DFT results

ωB97X-D3(BJ) predicts that the gas-phase protolysis Ni(CH2CHCH2)2 + CH3SH → Ni(CH2CHCH2)(CH3S) + CH3CHCH2 has an activation entropy at 298 K and 1 bar relative to the separated reactants on the singlet surface of -162.6 J/(mol K) and a ΔE_ZPE (singlet TS minus separated reactants) of -2.3 kJ/mol.
ωB97X-D3(BJ) gives the reaction of Rh(CH2CHCH2)3 with CH3CH2OH to form Rh(CH2CHCH2)2(CH3CH2O) and CH3CHCH2 in the gas phase an activation entropy at 298 K and 1 bar relative to the separated reactants on the singlet surface of -185.9 J/(mol K) and a ΔE_ZPE (singlet TS minus separated reactants) of -6.7 kJ/mol.
ωB97X-D3(BJ) predicts that the gas-phase abstraction MoH2(EtCp)2 + CH3 → MoH(EtCp)2 + CH4 has an entropy of the doublet transition state relative to the separated reactants at 298 K and 1 bar of -131.8 J/(mol K) and a ΔZPVE from the separated reactants to the doublet TS of 3.8 kJ/mol.
ωB97X-D3(BJ) gives the gas-phase abstraction Co(Me-amd)2 + CH3 → Co(CH3NC(CH2)NCH3)(Me-amd) + CH4 (Me-amd: N,N'-dimethylacetamidinate) an activation entropy at 298 K and 1 bar (from separated reactants, quintet path) of -129.1 J/(mol K) and a zero-point contribution to the activation enthalpy (from separated reactants, quintet path) of -2.2 kJ/mol.
ωB97X-D3(BJ) predicts that the gas-phase abstraction Ir(acac)3 + H → Ir(CH3C(O)CHC(CH2)O)(acac)2 + H2 (acac: acetylacetonate) has an entropy of the doublet transition state relative to the separated reactants at 298 K and 1 bar of -87.1 J/(mol K) and a ΔZPVE from the separated reactants to the doublet TS of -6.3 kJ/mol.
ωB97X-D3(BJ) gives the gas-phase oxidative addition RhCl3 + PH3 → RhH(PH2)Cl3 (remark: a ground state's spin is unsure; spin-contaminated) an activation entropy at 298 K and 1 bar relative to the separated reactants on the singlet surface of -147.5 J/(mol K) and a ΔE_ZPE (singlet TS minus separated reactants) of 2.9 kJ/mol.
ωB97X-D3(BJ) predicts that the gas-phase protolysis Ta(CH3O)2I3 + CH3OH → Ta(CH3O)3I2 + HI has an activation entropy at 298 K and 1 bar relative to the separated reactants on the singlet surface of -173.7 J/(mol K) and a ΔE_ZPE (singlet TS minus separated reactants) of -1.1 kJ/mol.
ωB97X-D3(BJ) predicts that the gas-phase abstraction Al(CH3CH(CH3)O)(CH3)2 + O → Al(CH3CH(CH2)O)(CH3)2 + OH has a Δ‡S at 298 K and 1 bar (triplet path, vs. separated reactants) of -143.7 J/(mol K) and a zero-point component of ΔH‡ for the S = 1 pathway vs. separated reactants of -14.1 kJ/mol.
ωB97X-D3(BJ) (ωB97X-V for some structures) gives the gas-phase reaction MoO2(acac)2 + SiH(NH2)3 → MoH(O)2(acac) + Si(NH2)3(OC(CH3)(CHC(O)(CH3))) (second reactant: a molecular model of a hydride on nitride; surface modeled: silicon nitride; acac: acetylacetonate) an activation entropy at 298 K and 1 bar relative to the separated reactants on the singlet surface of -196.9 J/(mol K) and a ΔE_ZPE (singlet TS minus separated reactants) of 1.3 kJ/mol.
ωB97X-D3(BJ) gives the bimolecular oxidative-addition reaction between PtCl2(CO)(g) and SiHCl3(g) producing PtH(SiCl3)Cl2(CO)(g) an activation entropy at 298 K and 1 bar relative to the separated reactants on the singlet surface of -182.9 J/(mol K) and a ΔE_ZPE (singlet TS minus separated reactants) of 3.2 kJ/mol.
ωB97X-D3(BJ) predicts that the reaction of RuHF4 with H2 to form RuH2F3 and HF in the gas phase (remark: spin-contaminated) has an entropy of the doublet transition state relative to the separated reactants at 298 K and 1 bar of -105.3 J/(mol K) and a ΔZPVE from the separated reactants to the doublet TS of 9.1 kJ/mol.
ωB97X-D3(BJ) predicts that Rh(Me-amd)(CO)2 + PH3 → Rh(PH2)(CO)2 + HMe-amd (gas phase) (HMe-amd: N,N'-dimethylacetamidine, Me-amd: N,N'-dimethylacetamidinate) has an activation entropy at 298 K and 1 bar relative to the separated reactants on the singlet surface of -161.8 J/(mol K) and a ΔE_ZPE (singlet TS minus separated reactants) of 1.6 kJ/mol.
ωB97X-D3(BJ) gives the gas-phase reaction Hf(MeCp)2(CH3)2 + SiH3OSiOSiH3 → Hf(Si(CH3)(OSiH3)2)(MeCp)2(CH3) (second reactant: a molecular model of a twofold Si, which is a silylene; surface modeled: silica) an activation entropy at 298 K and 1 bar relative to the separated reactants on the singlet surface of -200.2 J/(mol K) and a ΔE_ZPE (singlet TS minus separated reactants) of 6.1 kJ/mol.
ωB97X-D3(BJ) gives the gas-phase reaction MoCp2 + Si(OH)(OSiH3)3 → MoH(OSi(OSiH3)3)Cp2 (second reactant: a molecular model of a lone silanol; surface modeled: silica) a Δ‡S at 298 K and 1 bar (triplet path, vs. separated reactants) of -211.7 J/(mol K) and a zero-point component of ΔH‡ for the S = 1 pathway vs. separated reactants of -0.9 kJ/mol.
ωB97X-D3(BJ) gives the gas-phase ligand exchange SiCl3CH2CH3 + Zn(C2H5)2 → SiCl2(CH2CH3)2 + Zn(C2H5)Cl an activation entropy at 298 K and 1 bar relative to the separated reactants on the singlet surface of -204.9 J/(mol K) and a ΔE_ZPE (singlet TS minus separated reactants) of 5.1 kJ/mol.
ωB97X-D3(BJ) gives the protonolysis reaction MoI4 + (CH3)3CNH2 → Mo((CH3)3CNH)I3 + HI in the gas phase a Δ‡S at 298 K and 1 bar (triplet path, vs. separated reactants) of -167.0 J/(mol K) and a zero-point component of ΔH‡ for the S = 1 pathway vs. separated reactants of -12.9 kJ/mol.